DFT (r2SCAN) run on Sc4TiTaMo4C10 in R-3m finished: ΔE_f = -0.56 eV per atom
hybrid DFT (HSE06) run on AgPa3N4S2 in I-4m2, #119 finished: theoretical E_g = 1.84 eV
HSE06, of the electrons alone, at long wavelengths run on AgIrS2 in R-3m, #166 finished: birefringence magnitude = 0.153, refractive index n = 2.972
the Bethe-Salpeter equation (on r2SCAN's bands) run on Hg5S4O14 in P-1, #2 finished: BSE-calculated electron–hole binding energy of the lowest-lying spin-singlet exciton = 0.801 eV, exciton singlet–triplet splitting = 1118.5 meV, f_osc (first bright exciton, optimal polarization) = 15.2 per nm³, total oscillator strength density of the lowest-lying bright exciton = 5.07 per nm³, energy spacing from the lowest singlet exciton (S_1) to the first nondark one = 0.000 meV, energy of the first bright exciton relative to the lowest singlet exciton = 0.000 meV
DFT (r2SCAN) run on KMoS in P63/m finished: V/N = 35.6 A^3/atom
DFT (r2SCAN) run on Hf3ON3 in Pm-3m, #221 finished: ρ = 11.44 g/cm^3, energy relative to competing phases = 622 meV atom⁻¹, cohesion energy = 6.88 eV per atom, total density of states (TDOS) at E_F = 0.30 per eV per atom
DFT (r2SCAN) run on (001)-oriented W5Al3 surface in P4/mmm, #123 finished: surface formation energy = 2.52 J/m²
G0W0 with spin-orbit coupling run on K8Bi3Ta5O24 in R3, #146 finished: theoretical E_g = 3.88 eV
r2SCAN+rVV10 run on Au3TaTe4 in P-43m, #215 finished: ΔE_f = -0.19 eV per atom
DFT (r2SCAN) run on Ba3Hf2TiS9 in P63/mmc, #194 finished: ρ = 5.03 g/cm^3, energy relative to competing phases = 39 meV atom⁻¹, cohesion energy = 5.38 eV per atom
DFT (r2SCAN) run on Li2Ta3S6 in P63/mcm finished: shear elastic modulus = 52 GPa, elastic modulus = 126 GPa
Boltzmann equation in PET-OMat, on a structure that the potential relaxed and DFT didn't run on HfO2 in Pbcn, temperature: 300 finished: mean lattice thermal conductivity κ_L at room temperature (BTE, machine learning potential) = 12.03 W/m·K, phonon thermal conductivity in the direction of highest conductivity at room temperature from Boltzmann transport calculations with an ML potential = 14.35 W/m·K, smallest principal value of the MLIP-based BTE lattice thermal conductivity tensor at room temperature = 8.57 W/m·K, lattice thermal conductivity anisotropy ratio κ_max/κ_min at room temperature (BTE, machine-learned potential) = 1.67, isotropic average of κ_l at room temperature in the absence of isotopic disorder (MLFF-based Boltzmann transport calculation) = 12.08 W/m·K, average phonon linewidth-to-frequency ratio at room temperature from the Boltzmann transport equation with a machine-learned interatomic potential = 1.54 % [measured: HfO2 (phase not stated): thermal conductivity = 1.73 W/(m K) (ceramic, density 9.0 g/cm3)]
DFT (LDA) run on Re5Si3 in I4/mcm, #140 finished: ΔE_f = -0.12 eV per atom [measured: formation enthalpy = -157.3 kJ/mol (tetragonal, 298 K, uncertainty 62.8 kJ/mol)]
DFT (r2SCAN) run on (10-13)-oriented Mg11N surface in P-3m1, #164 finished: surface formation energy = 0.75 J/m²
r2SCAN+rVV10 run on ZnSiS3 in C2221, temperature: 300 finished: largest principal value of the r2SCAN BTE lattice thermal conductivity tensor at room temperature = 11.63 W/m·K, isotopically pure average lattice thermal conductivity at room temperature (r2SCAN, BTE) = 9.82 W/m·K, four-phonon contribution to the total scattering rate of heat-carrying phonons at room temperature (BTE, r2SCAN) = 7.3 %, mean free path above which phonons carry half of the heat at room temperature (Boltzmann transport, r²SCAN) = 146.3 nm, aa component of the lattice thermal conductivity tensor at room temperature (BTE with r2SCAN force constants) = 10.39 W/m·K, r2SCAN lattice thermal conductivity κ_L in the b direction at room temperature from the phonon Boltzmann equation = 6.85 W/m·K
Meep, on r2SCAN with the gap of HSE06 run on monoclinic Cu2SiS3, gap: HSE06, wavelength: 237, period: 100, width: 30, height: 150 finished: 237 nm extinction ratio as a wire-grid polarizer = 49.8 dB, wire-grid polarizer transmittance at 237 nm = 38 %